Computed values

Within r2SCAN, ordered BaAlGe<sub>0.5</sub>Si<sub>0.5</sub> in P-6m2 is found to have an α²F-weighted log-average phonon energy from r2SCAN of 7.0 meV, a clean-limit London penetration depth (r2SCAN) of 91 nm, an intrinsic coherence length ξ<sub>0</sub> from r²SCAN of 29 nm, a Fermi-surface variation of the superconducting energy gap Δ calculated with r2SCAN of 26 % and a λ⟨ω²⟩ (r2SCAN) of 179 meV².
MoB<sub>3</sub> in R-3m was studied in r2SCAN, where its α²F-weighted log-average phonon energy from r2SCAN equals 47.9 meV and its λ⟨ω²⟩ (r2SCAN) equals 1008 meV².
Within r2SCAN, PdMgLiSi in F-43m is found to have an α²F-weighted log-average phonon energy from r2SCAN of 16.4 meV, a clean-limit London penetration depth (r2SCAN) of 36 nm, an intrinsic coherence length ξ<sub>0</sub> from r²SCAN of 1607 nm and a λ⟨ω²⟩ (r2SCAN) of 247 meV².
Ag<sub>3</sub>O in P-31m was studied in r2SCAN, where its α²F-weighted log-average phonon energy from r2SCAN equals 16.0 meV and its λ⟨ω²⟩ (r2SCAN) equals 88 meV².
Rh<sub>3</sub>YB<sub>2</sub> in P6/mmm was studied in r2SCAN, where its α²F-weighted log-average phonon energy from r2SCAN equals 13.5 meV, its clean-limit London penetration depth (r2SCAN) equals 53 nm, its intrinsic coherence length ξ<sub>0</sub> from r²SCAN equals 100 nm, its Fermi-surface variation of the superconducting energy gap Δ calculated with r2SCAN equals 96 % and its λ⟨ω²⟩ (r2SCAN) equals 429 meV².
Within r2SCAN, InTe-II is found to have an α²F-weighted log-average phonon energy from r2SCAN of 8.2 meV, a clean-limit London penetration depth (r2SCAN) of 40 nm, an intrinsic coherence length ξ<sub>0</sub> from r²SCAN of 237 nm, a Fermi-surface variation of the superconducting energy gap Δ calculated with r2SCAN of 29 % and a λ⟨ω²⟩ (r2SCAN) of 70 meV².
Within r2SCAN, SnAu<sub>2</sub>Li in Pmmn is found to have an α²F-weighted log-average phonon energy from r2SCAN of 7.4 meV, a clean-limit London penetration depth (r2SCAN) of 40 nm, an intrinsic coherence length ξ<sub>0</sub> from r²SCAN of 1381 nm and a λ⟨ω²⟩ (r2SCAN) of 72 meV².
Within r2SCAN, GaPd<sub>2</sub>Si in Fm-3m is found to have an α²F-weighted log-average phonon energy from r2SCAN of 9.1 meV, a clean-limit London penetration depth (r2SCAN) of 38 nm, an intrinsic coherence length ξ<sub>0</sub> from r²SCAN of 130 nm, a Fermi-surface variation of the superconducting energy gap Δ calculated with r2SCAN of 40 % and a λ⟨ω²⟩ (r2SCAN) of 151 meV².
Within r2SCAN, YbLa in Pm-3m is found to have an α²F-weighted log-average phonon energy from r2SCAN of 5.2 meV, a clean-limit London penetration depth (r2SCAN) of 79 nm, an intrinsic coherence length ξ<sub>0</sub> from r²SCAN of 75 nm, a Fermi-surface variation of the superconducting energy gap Δ calculated with r2SCAN of 60 % and a λ⟨ω²⟩ (r2SCAN) of 34 meV².
HgIn in R-3m was studied in r2SCAN, where its α²F-weighted log-average phonon energy from r2SCAN equals 3.6 meV, its clean-limit London penetration depth (r2SCAN) equals 33 nm, its intrinsic coherence length ξ<sub>0</sub> from r²SCAN equals 162 nm, its Fermi-surface variation of the superconducting energy gap Δ calculated with r2SCAN equals 31 % and its λ⟨ω²⟩ (r2SCAN) equals 46 meV².
ordered SnSb<sub>0.5</sub>As<sub>0.5</sub> in R-3m was studied in r2SCAN, where its α²F-weighted log-average phonon energy from r2SCAN equals 11.6 meV, its clean-limit London penetration depth (r2SCAN) equals 30 nm, its intrinsic coherence length ξ<sub>0</sub> from r²SCAN equals 780 nm, its Fermi-surface variation of the superconducting energy gap Δ calculated with r2SCAN equals 22 % and its λ⟨ω²⟩ (r2SCAN) equals 88 meV².
half-Heusler RuZrSb was studied in r2SCAN, where its α²F-weighted log-average phonon energy from r2SCAN equals 14.9 meV, its clean-limit London penetration depth (r2SCAN) equals 66 nm, its intrinsic coherence length ξ<sub>0</sub> from r²SCAN equals 31 nm, its Fermi-surface variation of the superconducting energy gap Δ calculated with r2SCAN equals 21 % and its λ⟨ω²⟩ (r2SCAN) equals 241 meV².
RhLaH<sub>3</sub> in Pm-3m was studied in r2SCAN, where its α²F-weighted log-average phonon energy from r2SCAN equals 18.8 meV, its clean-limit London penetration depth (r2SCAN) equals 44 nm, its intrinsic coherence length ξ<sub>0</sub> from r²SCAN equals 195 nm, its Fermi-surface variation of the superconducting energy gap Δ calculated with r2SCAN equals 21 % and its λ⟨ω²⟩ (r2SCAN) equals 1862 meV².
Within r2SCAN, Sc<sub>3</sub>BN in I4mm is found to have an α²F-weighted log-average phonon energy from r2SCAN of 23.8 meV, a clean-limit London penetration depth (r2SCAN) of 76 nm, an intrinsic coherence length ξ<sub>0</sub> from r²SCAN of 41 nm, a Fermi-surface variation of the superconducting energy gap Δ calculated with r2SCAN of 129 % and a λ⟨ω²⟩ (r2SCAN) of 837 meV².
NaSn2 in P6/mmm was studied in r2SCAN, where its α²F-weighted log-average phonon energy from r2SCAN equals 7.5 meV, its clean-limit London penetration depth (r2SCAN) equals 48 nm, its intrinsic coherence length ξ<sub>0</sub> from r²SCAN equals 165 nm, its Fermi-surface variation of the superconducting energy gap Δ calculated with r2SCAN equals 56 % and its λ⟨ω²⟩ (r2SCAN) equals 81 meV².
Within r2SCAN, Au<sub>3</sub>Li in Pm-3m is found to have an α²F-weighted log-average phonon energy from r2SCAN of 8.5 meV and a λ⟨ω²⟩ of 53 meV².